TiAl3N4 [I4/mmm], neutral N vacancy (next to 5 Al and 1 Ti), 40-atom cell by PBEsol -> density of states within about 0.4 eV of the Fermi energy 0.268 states/eV per atom
BiSrBaSbO6 [R3], neutral Li(i) defect, 30-atom simulation cell by r²SCAN -> maximum displacement of a host atom from its unrelaxed position 0.774 angstrom
AgTi2 [I4/mmm], Na(Ti) defect, substituted fraction x = 1/18 by BEEF-vdW -> density of states within about 0.4 eV of the Fermi energy 0.833 states/eV per atom
Ta2TiC2(110) slab [C2/c], 8.8 Å slab by PBEsol -> density of states within about 0.2 eV of the Fermi energy 0.508 states/eV per atom